* beta-Si3N4, nearest-neighbor P_Si–O_i pair, charge 0, spin 1/2, about Cs symmetry, nucleus: N with 3 Si at 1.73 Å, 2.8 Å from the atom with the most spin, mean of 2 alike: HSE06 Np↑ − Np↓ in the atom's PAW sphere 0.012 electrons
* quartz (SiO2) (No. 154), nearest-neighbor Al_Si–H_i pair, charge +1, spin 1/2, about C1 symmetry, nucleus: O with 1 Si at 1.67 Å and 1 Al at 1.76 Å, with the most spin: HSE06 (remark: HSE06, which gave the structure, may spread the hole too far) Np↑ − Np↓ in the atom's PAW sphere 0.491 electrons
* β-Ga2O3 (No. 12), Fe_Ga, charge +1, spin 2, on the Ga site with 6 O at a mean 2.00 Å, about C1 symmetry, nucleus: O with 1 Fe at 1.87 Å and 2 Ga at 1.88 Å, 1.87 Å from the atom with the most spin: HSE06 (remark: the ground state is unsure) Np↑ − Np↓ in the atom's PAW sphere 0.033 electrons
* alpha-GaN, Ga_N, charge +3, spin 1/2, about Cs symmetry, nucleus: N with 4 Ga at 1.93 to 1.96 Å, 2.91 Å from the atom with the most spin, mean of 2 alike: HSE06 (remark: this charge is never the stable one) Np↑ − Np↓ in the atom's PAW sphere 0.065 electrons
* alpha-Al2O3 (No. 167), Vac_Al, charge +2, spin 3/2, about C1 symmetry, nucleus: O with 1 O at 1.48 Å and 2 Al at 2.07 to 2.08 Å, 2.71 Å from the atom with the most spin: HSE06 (remark: a lower, rearranged state exists; the state is in doubt) Np↑ − Np↓ in the atom's PAW sphere 0.052 electrons
* m-HfO2, Fe_Hf, charge +2, spin 3, about C1 symmetry, nucleus: O with 3 Hf at 2.14 to 2.21 Å, 2.91 Å from the atom with the most spin: HSE06 (remark: a lower, rearranged state exists) Np↑ − Np↓ in the atom's PAW sphere 0.636 electrons
* anatase TiO2 (I41/amd), Fe on Ti's site, charge 0, spin 2, about D2d symmetry, nucleus: O with 2 Ti at 1.91 to 1.95 Å and 1 Fe at 1.96 Å, 1.96 Å from the atom with the most spin, mean of 4 alike: HSE06 Np↑ − Np↓ in the atom's PAW sphere 0.056 electrons
* monoclinic HfZrO4 (No. 7), Cu_Hf, polar orthorhombic phase, Hf and Zr in alternate (001) planes, charge +2, spin 3/2, about C1 symmetry, nucleus: O with 1 Hf at 2.04 Å, 1 Zr at 2.15 Å and 1 O at 2.31 Å, 2.88 Å from the atom with the most spin: HSE06 (remark: a lower, rearranged state exists) Np↑ − Np↓ in the atom's PAW sphere 0.589 electrons
* Si2N2O (Cmc21), Al on Si's site next to a vacancy of N, charge -1, spin 1/2, about C1 symmetry, nucleus: N with 3 Si at 1.70 to 1.74 Å, 1.74 Å from the atom with the most spin: HSE06 Np↑ − Np↓ in the atom's PAW sphere 0.025 electrons
* InGaZnO4 (P2/m), P on O's site, Ga and Zn ordered in rows, charge +2, spin 1/2, on the O site with 2 Ga and 2 Zn at a mean 2.03 Å, about C1 symmetry, nucleus: O with 1 Ga at 1.96 Å and 3 In at 2.18 to 2.33 Å, 2.77 Å from the atom with the most spin: HSE06 (remark: this charge is never the stable one) Np↑ − Np↓ in the atom's PAW sphere 0.030 electrons
* argutite (GeO2), Al_Ge, charge 0, spin 1/2, about Cs symmetry, nucleus: O with 3 Ge at 1.89 to 1.90 Å, 2.66 Å from the atom with the most spin, mean of 2 alike: HSE06 Np↑ − Np↓ in the atom's PAW sphere 0.024 electrons
* monoclinic ZrO2 (P21/c), Fe on Zr's site, charge +2, spin 3, about C1 symmetry, nucleus: O with 1 Fe at 2.21 Å and 2 Zr at 2.25 to 2.30 Å, 2.21 Å from the atom with the most spin: HSE06 Np↑ − Np↓ in the atom's PAW sphere 0.775 electrons
* wurtzite ZnO (P63mc), Cu on Zn's site next to a vacancy of Zn, charge +1, spin 2, about C1 symmetry, nucleus: O with 3 Zn at 2.01 Å, 5.11 Å from the atom with the most spin: HSE06 (remark: the ground state is unsure; sensitive to the k-mesh) Np↑ − Np↓ in the atom's PAW sphere 0.678 electrons
* bixbyite In2O3 (No. 206), S_O, charge +1, spin 1/2, about C1 symmetry, nucleus: O with 4 In at 2.23 to 2.34 Å and 1 S at 2.38 Å, 2.38 Å from the atom with the most spin: HSE06 (remark: this charge is never the stable one) Np↑ − Np↓ in the atom's PAW sphere 0.350 electrons
* tetragonal rutile SnO2, Si_Sn, charge +1, spin 1/2, about C2v symmetry, nucleus: O with 1 Si at 2.13 Å and 2 Sn at 2.24 Å, with the most spin: HSE06 Np↑ − Np↓ in the atom's PAW sphere 0.709 electrons
* hafnon (HfSiO4), nearest-neighbor Vac_O–Vac_Si pair, charge -1, spin 1/2, about C1 symmetry, nucleus: O with 1 Si at 1.62 Å and 2 Hf at 2.25 to 2.27 Å, 2.22 Å from the atom with the most spin: HSE06 (remark: this charge is never the stable one) Np↑ − Np↓ in the atom's PAW sphere 0.069 electrons
* 2H-AlN, N_i, charge -2, spin 1/2, about Cs symmetry, nucleus: N with 4 Al at 1.75 to 1.97 Å, with the most spin: HSE06 (remark: this charge is never the stable one) Np↑ − Np↓ in the atom's PAW sphere 0.318 electrons
* cubic Y2O3 (Ia-3), N on O's site, charge 0, spin 1/2, about C1 symmetry, nucleus: O with 4 Y at 2.26 to 2.33 Å, 3.04 Å from the atom with the most spin: HSE06 Np↑ − Np↓ in the atom's PAW sphere 0.023 electrons